[DFT-r2SCAN] Sc4InSiN2 (space group P-6m2): mean Bader basin volume (Sc) = 10.6 Å³, mean Bader basin volume (In) = 30.9 Å³, mean Bader basin volume (Si) = 25.9 Å³, mean Bader basin volume (N) = 14.7 Å³